r2SCAN+rVV10 gives a slab model of the orthorhombic Pca21 ZrO<sub>2</sub> (011) surface (free-standing, 8 cation layers) (1×2 slab, polar c axis, 3 added F⁻ at the positive face and as many F on O sites at the negative face per 76 Å² cell) (remark: not checked against measurements; it may have no barrier to the lower form; only metastable) an average bond length in cation layer 1 from the positive polar surface of 2.084 Å, an average bond length in cation layer 2 from the positive polar surface of 2.155 Å, an average bond length in cation layer 3 from the positive polar surface of 2.156 Å, an average bond length in cation layer 4 from the positive polar surface of 2.158 Å, an average bond length in cation layer 5 from the positive polar surface of 2.153 Å and an average bond length in cation layer 6 from the positive polar surface of 2.147 Å.

r2SCAN predicts that SrAu<sub>3</sub>Al<sub>2</sub> [Pnma] (structure optimized with r2SCAN, axes chosen so that a > c > b) has a specific Sharvin conductance, (111) plane of 0.352 ×10¹⁵ S/m².

DD-RSH-CAM predicts that an iodine substitutional in diamond-cubic Ge [Fd-3m] (remark: an unsure finite-size correction; a charge may not be stable; spin-orbit coupling matters here, and is left out; this method missed its lab check) has a transition level ε(+/2+) measured from the VBM of 0.19 eV and a transition level ε(+/2+) measured down from the CBM of 0.53 eV.

r2SCAN+rVV10 predicts that antipolar orthorhombic (Pbca) Hf0.5Zr0.5O2 with Y on 3.12% of the cation sites, Gd on 3.12% of the cation sites and compensating vacancies on 1.56% of the O sites (stress-free, one quasi-random Hf15Zr15YGdO63 cell) has an average volume per cation of 33.66 Å3.

optB88-vdW//rev-vdW-DF2 gives Cu(acac)2 adsorbed on Al-terminated θ-CuAl2(001) (acac: acetylacetonate) (remark: the same calculation in rev-vdW-DF2 missed its lab check; a bond is so stretched that an adsorbate may be little more than its pieces) an energy of adsorption (negative = exothermic) of -4.71 eV and an energy of formation from Cu(s), CH<sub>4</sub>(g), H<sub>2</sub>O(g) and H<sub>2</sub>(g) of 6.80 eV.

r2SCAN predicts that Pca2₁ HfO<sub>2</sub> with 6.25% Al on cation sites, compensated by vacancies on 1.56% of O sites ((001) film, -1% biaxial strain, Hf<sub>30</sub>Al<sub>2</sub>O<sub>63</sub> SQS cell, homogeneous polarization switching via Pbcm with O crossing the cation planes) (remark: the same calculation in r2SCAN+rVV10 missed its lab check; real films switch at far lower fields) has an intrinsic coercive field from max. dE/dP along the path, forward switching of 19.4 MV/cm and an intrinsic E<sub>c</sub> from the steepest slope of the path (backward) of 16.1 MV/cm.

ωB97M-V//ωB97X-D3(BJ) gives gaseous GeH3(OtBu) (name: (tert-butoxy)germane) (remark: not checked against measurements) an ionization energy without geometry relaxation of 9.63 eV and an adiabatic ionisation energy of 9.04 eV.

HSE06 (relaxed in HSE06) gives an O vacancy holding two H in amorphous In-Ga oxide (In:Ga = 1:1) (remark: a learned potential made the glass; not checked against measurements) an RMS deviation from the site average of the lowest one-jump barrier in charge state 0, from two M–H to one M–H and one OH (M = metal) of 0.14 eV and a standard deviation over sites of the lowest single-hop migration barrier for H moving between metal atoms, charge state 0 of 0.57 eV.

r2SCAN predicts that a Zn atom (bonded to 4 O; 3.64 Å from the defect) at an O vacancy holding one H (charge +1; as H on metal; the missing O was bonded to 4 In; nearest metals In at 2.0 Å, In at 2.3 Å, In at 2.5 Å, In at 2.7 Å and In at 3.6 Å) in amorphous multicomponent oxide with In, Ga and Zn cations in a mole ratio of 2:1:1 (remark: such values missed their lab check; a learned potential made the glass) has a C_Q(⁶⁷Zn) of -15.2 MHz and an electric-field-gradient (EFG) asymmetry η of 0.72.

PBEsol on r2SCAN geometries predicts that interstitial sodium diffusion in MoSi<sub>2</sub> [I4/mmm] (remark: not checked against measurements; may not be converged with the cell's size) has a formation energy of the highest transition state for Na migration, referenced to bulk Na of 9.77 eV.

r2SCAN gives interstitial cobalt diffusion in Mo<sub>2</sub>N [I4<sub>1</sub>/amd] a QTAIM (Bader) net atomic charge of Co at the saddle point of -0.10 e, a local magnetic moment on Co in the transition state of 0.0 Bohr magnetons, a saddle-point relaxation volume of 14.4 Å3, a d<sub>min</sub>(Co-N) at the TS of 2.00 Å and a d<sub>min</sub>(Co-Mo) at the TS of 2.13 Å.

ωB97M-V//ωB97X-D3(BJ) gives the gas-phase dissociation Mo(C4H6)(CO)3 → Mo(C4H6)(CO)2 + CO (ligand: butadiene) (remark: not checked against measurements) a BDE(0 K) of 1.73 eV.

ωB97X-D3(BJ) predicts that gaseous Mo(C4H6)(CO)⁺ (doublet, cation of: (butadiene)(carbonyl)molybdenum) (remark: a ground state's spin is unsure) has a vibrational zero-point energy of 2.641 eV.

r2SCAN+rVV10 on rescaled PBEsol geometries gives the (320) NiAl surface [Pm-3m] (miscut from (110), not reconstructed, second most favorable edge in PBEsol at the middle of the chemical potential range, most undercoordinated atom Ni with 8 neighbors, 0.5 Al atoms per period short of the bulk-plus-terrace count) (remark: not checked against measurements) a surface energy (chemical potentials midway between the pure elements' limits) of 2.51 J m-2.

r2SCAN molecular dynamics gives one impact of a neutral 25 eV Cl atom on bare W(110) (incident along the normal, aimed at a point 0.1 Å from the highest W atom, on a line that passes 0.10 Å from W at the top and 1.48 Å from W 2.1 Å below the top, slab at 0 K, depths below the host's highest atom, negative above it) (remark: one trajectory, not a mean) a PE gain (t = 0.7 fs) of -1.64 eV, a PE gain (t = 5.9 fs) of -2.67 eV, a PE gain (t = 11 fs) of -3.35 eV, a PE gain (t = 16.3 fs) of 4.95 eV, a PE gain (t = 20.4 fs) of 21.59 eV and a PE gain (t = 27.4 fs) of -0.93 eV.

transition-state theory on r2SCAN+rVV10 gives the reaction O-H* + Ru(EtCp)(NC4H4) → O-Ru(NC4H4)* + EtCpH (Ru(EtCp)(NC4H4) = (ethylcyclopentadienyl)(pyrrolyl)ruthenium) on non-crystalline SiO<sub>2</sub> with 4.1 surface OH groups per square nanometer (at a gas pressure of 10 Pa, in a 1.45 nm² simulation cell) (remark: this method missed its lab check on sticking probabilities; a lower path may exist; one patch of a glass that a learned potential made; the adsorbed and transition states count from slightly different forms of the surface; the reference surface relaxed to a lower form; the slab has a lower form; with estimated vibrations) a log10 of the forward prefactor in s⁻¹ at 250 °C, with the adsorbed state as the initial state of 12.6 and a log10 of the forward rate constant from the adsorbed state (s⁻¹) at 250 °C of -5.6.